When a (110)-oriented tetragonal SnZn2SiAs4 surface in I-42m (terminated by a half layer of Zn, with As beneath, from the bulk band edges) is calculated with r2SCAN meta-GGA, the electron affinity is 4.34 eV.

When a (111)-oriented orthorhombic NaIO2F2 surface in Cmcm (terminated by a half layer of NaF2, with O beneath, from the bulk band edges) is calculated with HSE06 hybrid DFT, the electron affinity is 2.29 eV.

When a (111)-oriented α-sodium amide surface (H-terminated, with H and N beneath, from the bulk band edges) is calculated with r2SCAN meta-GGA, the electron affinity is 2.00 eV.

When a (11-1)-oriented monoclinic CoBaN3 surface in C2/m (N-terminated, with N and N beneath, from the bulk band edges) is calculated with HSE06 hybrid DFT, the electron affinity is 1.57 eV.

When a (0001)-oriented hexagonal Bi2Si3O9 surface in P63/m (Bi-terminated, with 3 O beneath, from the bulk band edges) is calculated with HSE06 hybrid DFT, the electron affinity is 0.23 eV.

We ran HSE06 hybrid DFT on a (130)-oriented orthorhombic VBiCa2O6 surface in Cmc21 (CaO-terminated, with O beneath, from the bulk band edges) and found that its electron affinity is 1.69 eV.

We ran r2SCAN+rVV10 on a (210)-oriented tetragonal AlGaBaTe4 surface in P4/nbm (terminated by BaTe (out of BaGaAlTe2), with Te, GaAlTe (out of BaGaAlTe2) and Te beneath, from the bulk band edges) and found that its electron affinity is 3.19 eV.

When a (100)-oriented tetragonal TiMgN2 surface in I41/amd (TiMgN2-terminated, with TiMgN2 beneath, from the bulk band edges) is calculated with HSE06 hybrid DFT, the electron affinity is 3.72 eV.

We ran r2SCAN meta-GGA on a (010)-oriented orthorhombic calcium pyrotantalate surface in Cmc21 (CaO-terminated, with O beneath, from the bulk band edges) and found that its electron affinity is 3.23 eV.

We ran r2SCAN meta-GGA on a (10-11)-oriented trigonal CeLi2P2 surface in P-3m1 (Li-terminated, with P beneath, from the bulk band edges) and found that its electron affinity is 3.54 eV.

We ran r2SCAN+rVV10 on the (201) surface of Ag3VSe2S2 in Cmm2 (ending in 3 Ag over Se, from the bulk band edges) and found that its electron affinity is 5.18 eV.

When a (001)-oriented orthorhombic CaBa2F6 surface in Immm (Ba-terminated, with 2 F beneath, from the bulk band edges) is calculated with r2SCAN meta-GGA, the electron affinity is -0.87 eV.

When a (001)-oriented monoclinic CuMgSe2O8 surface in P21/c (O-terminated, with O, Se, O and O beneath, from the bulk band edges) is calculated with HSE06 hybrid DFT, the electron affinity is 7.01 eV.

We ran HSE06 hybrid DFT on a (001)-oriented monoclinic OsInCa2O6 surface in P21/c (terminated by 2 O, with InOs beneath, from the bulk band edges) and found that its electron affinity is 3.46 eV.

When a (100)-oriented monoclinic In4Bi2S9 surface in P21/m (BiS3-terminated, with BiIn beneath, from the bulk band edges) is calculated with r2SCAN+rVV10, the electron affinity is 4.76 eV.

We ran HSE06 hybrid DFT on a (101)-oriented tetragonal WAl2O6 surface in P42/mnm (O-terminated, with Al, O, O and W beneath, from the bulk band edges) and found that its electron affinity is 4.67 eV.

When Te (hexagonal, P3121) is measured, the electron affinity is 4.44 eV. We ran HSE06 hybrid DFT on a (11-20)-oriented rhombohedral tellurium surface in R-3 (Te-terminated, with Te and Te beneath, from the bulk band edges) and found that its electron affinity is 3.97 eV.

We ran r2SCAN+rVV10 on the (001) surface of Ag2In2TeSe3 in C2 (ending in Se over In, from the bulk band edges) and found that its electron affinity is 5.22 eV.

When a (010)-oriented orthorhombic sodium bifluoride surface in Pnnm (F-terminated, with NaH beneath, from the bulk band edges) is calculated with HSE06 hybrid DFT, the electron affinity is 0.82 eV.

We ran HSE06 hybrid DFT on a (10-11)-oriented hexagonal MoMgN2 surface in P63/mmc (Mo-terminated, with N beneath, from the bulk band edges) and found that its electron affinity is 2.59 eV.

When a (010)-oriented orthorhombic NbNa3S4 surface in Fdd2 (S-terminated, with S, S and Na beneath, from the bulk band edges) is calculated with HSE06 hybrid DFT, the electron affinity is 3.56 eV.

When a (110)-oriented orthorhombic yttrium orthoaluminate surface in Cmcm (AlO-terminated, with Y2AlO3 beneath, from the bulk band edges) is calculated with HSE06 hybrid DFT, the electron affinity is 0.84 eV.

We ran HSE06 hybrid DFT on the (110) surface of FeSi-type RuSi in P213 (ending in Si over RuSi, from the bulk band edges) and found that its electron affinity is 4.49 eV.

We ran r2SCAN+rVV10 on a (40-1)-oriented monoclinic InSbS surface in C2/m (Sb-terminated, with In beneath, from the bulk band edges) and found that its electron affinity is 4.10 eV.